Computed values

| Crystal | Symmetry | System | Theory | Remark | Result |
|---|---|---|---|---|---|
| triclinic Mn1 O5 Si1 Zn1 | #2 | Ta-for-Mn substitution (site 1 of 2), 1 in 4 | r2SCAN meta-GGA | not the ground state | unit cell dimension a 5.158 Å; b-axis lattice constant 5.413 Å; unit-cell parameter c 7.059 Å; mean distance between the dopant and its 6 nearest neighbours 1.972 Å; change in cell volume per atom 5.198 % |
| tetragonal Fe1 Mg4 Rh5 | #123 | (101) facet, 9.0 Å film | HSE06 hybrid DFT | - | electron work function 3.66 eV |
| trigonal C4 Hf1 Si2 W1 | #156 | In-for-Si substitution (site 1 of 2), 1 in 8 | DFT (PBEsol) | - | substitution energy 2.84 eV |
| trigonal Ag3 In9 Ni2 Pd1 | #156 | Zn-for-Ag substitution (site 3 of 3), 1 in 9 | HSE06 hybrid DFT | - | density of electronic states g(E) within roughly 0.4 eV on either side of the Fermi level 0.249 states/eV per atom |
| monoclinic Ga1 In5 Sb6 | #5 | - | MACE-MPA-0 (machine-learned potential) | - | atomic volume 35.0 Å3/atom |
| monoclinic ordered In0.875Ga0.125Se | #8 | free-standing 2D crystal, 2 layers | DFT-LDA | - | direction-averaged hole mass m_h (harmonic mean) 2.216 m0 |
| Cs2Sr2PAs | P4mm | neutral Sr vacancy, 24-atom cell, from the pure elements | DFT (PBEsol) | - | E_form 3.95 eV |
| monoclinic In1 N6 Sc4 Y1 | #6 | neutral Sc vacancy (site 4 of 4), 24-atom cell | DFT (PBEsol) | - | calculated max. energy gap near E_F 1.081 eV; calculated occupied-unoccupied gap 0.000 eV |
| tetragonal Al4 Ir5 Ta1 | #123 | Nb-for-Ta substitution, 1 in 4 | r2SCAN meta-GGA | - | substitution energy 0.03 eV |
| Ti3Cu2O | P4132 | - | DFT-LDA | doubtful: it includes the strain energy of another functional's geometry | formation energy from the elements -1.16 eV per atom |
| P1 S1 Y1 Zn1 | - | free-standing 2D crystal | r2SCAN meta-GGA | - | ionization potential (IP) 6.46 eV |
| Cr1 O5 P1 | - | N-for-P substitution in a sheet, 1 in 4 | mBEEF | - | ionization potential (IP) 7.88 eV |